{"compound": "4H-SiC", "space_group": "P63mc", "system": "O on C's site, 4H polytype, charge +1, spin 1/2, on the hexagonal site of C, about Cs symmetry, nucleus: Si with 4 C at 1.88 to 1.89 Å, 3.09 Å from the atom with the most spin, mean of 2 alike", "method": "DD-PBE0 on HSE06 geometries", "remark": "the isotropic part lacks core polarization", "Si-29 contact hyperfine constant [MHz]": -32.2, "anisotropic part b of the silicon-29 hyperfine interaction (where A∥ = a + 2b) [MHz]": -1.19}